With HSE06, we obtain for an O vacancy with added N near the HfO2/GaN(0001) interface (0.8 Å into the amorphous HfO2 from interface 1, the Ga face, (0001), of GaN against HfO2) (remark: one site in one model; this method missed its lab check) an isotropic N-14 hyperfine coupling constant of the atom with the largest spin density, charge state +2 of 16.9 MHz.